crystal & symmetry & case & theory & remark & result \\
\hline
Ba3Sr3Ir3Al2Ga & Cm & +1.6% uniaxial strain along [010], other dimensions held & LDA & - & near-Fermi-level density of states (DOS, window half-width ≈ 0.4 eV) 0.841 states/eV per atom \\
Co3PtCu4 & P2/m & - & OFR2 & doubtful: it includes the strain energy of another functional's geometry & formation enthalpy 0.09 eV/atom \\
Ti2Pt3Ni3 & Pmmm & - & r2SCAN & - & d$_{max}$ from Pt to its first coordination shell 2.729 Å \\
Al$_{3}$CuAs$_{2}$S$_{2}$ & P-4m2 & - & r2SCAN & - & V/N 20.5 Å^3/atom \\